With hybrid DFT (HSE06), we obtain for Na2CeCdSe4 [P2/m] a calculated band gap of 1.49 eV.